formula	space group	case	expt.	functional	result
Mo4AlC3	P63/mmc	uniaxial [11-20] strain of +1.5%	-	GGA-PBEsol	mean density of states in a window of roughly ±0.4 eV centred on EF 0.649 states/eV per atom; strain energy per atom 1.820 meV/atom; axial stress under uniaxial loading (tensile positive) 3.717 GPa
W3Mo5N8	Cm	-	-	GGA-PBEsol	mean density of states in a window of roughly ±0.4 eV centred on EF 0.371 states/eV per atom
TaMo3S8	Imm2	uniaxial [010] strain of +1%	-	r2SCAN+rVV10	mean density of states in a window of roughly ±0.4 eV centred on EF 0.217 states/eV per atom
WMoN2	Imm2	uniaxial [010] strain of +2.4%	-	PW91	mean density of states in a window of roughly ±0.4 eV centred on EF 0.567 states/eV per atom
Cd3HgO4	P4/mmm	cell parameters taken from MnCd3O4	-	revPBE	mean density of states in a window of roughly ±0.4 eV centred on EF 0.079 states/eV per atom
HfW2TiO8	Cmmm	uniaxial [001] strain of +1%	-	DFT-LDA	mean density of states in a window of roughly ±0.4 eV centred on EF 0.401 states/eV per atom
HfZrNb2S8	C2/m	-	-	GGA-PBE	mean density of states in a window of roughly ±0.4 eV centred on EF 0.391 states/eV per atom
NbW3S8	Pmm2	+3.6% (010) biaxial strain, out-of-plane dimension fixed	-	GFN1-xTB (tight binding)	mean density of states in a window of roughly ±0.4 eV centred on EF 0.329 states/eV per atom; strain energy per atom 27.69 meV/atom; average in-plane stress (σxx + σyy)/2 (tensile > 0) 6.596 GPa
ZrNbSi4	C2/m	-	-	WC	mean density of states in a window of roughly ±0.4 eV centred on EF 0.397 states/eV per atom
Mo2Ga5	P4/mbm	+5.4% shear, axes [100] and [001]	-	GGA-PBE	mean density of states in a window of roughly ±0.4 eV centred on EF 0.487 states/eV per atom; strain energy per atom 5.166 meV/atom; τ 2.062 GPa
FeRu	Pm-3m	-1% biaxial strain in the (001) plane	-	GGA-PBEsol	mean density of states in a window of roughly ±0.4 eV centred on EF 0.951 states/eV per atom; largest atomic spin magnetic moment 2.436 μB; strain energy per atom -0.402 meV/atom
Pt3Ni4Ge3Si	P3m1	+1.6% (0001) biaxial strain, out-of-plane dimension fixed	-	r2SCAN+rVV10	mean density of states in a window of roughly ±0.4 eV centred on EF 0.432 states/eV per atom
Zr2AlN3	C2/m	on the lattice of Zr2VN3	-	GGA-PBE	mean density of states in a window of roughly ±0.4 eV centred on EF 0.192 states/eV per atom
Mn3AlC	Pm-3m	ferromagnetic	Mn3AlC (perovskite type, Pm-3m): ordered moment = 1.25 μB (for Mn)	GGA-PBE	mean density of states in a window of roughly ±0.4 eV centred on EF 0.858 states/eV per atom; electron spin polarization in an energy window around EF -31.23 %; largest atomic spin magnetic moment 1.346 μB
LiTi2O4 spinel	-	+4.5% (001) biaxial strain, out-of-plane dimension fixed	-	GFN1-xTB (tight binding)	mean density of states in a window of roughly ±0.4 eV centred on EF 0.562 states/eV per atom; strain energy per atom 26.88 meV/atom; average in-plane stress (σxx + σyy)/2 (tensile > 0) 10.29 GPa
SnSi11	C222	biaxial ε∥ = -0.75%, (001) plane	-	GFN1-xTB (tight binding)	mean density of states in a window of roughly ±0.4 eV centred on EF 0.504 states/eV per atom; strain energy per atom 1.560 meV/atom; average in-plane stress (σxx + σyy)/2 (tensile > 0) -1.934 GPa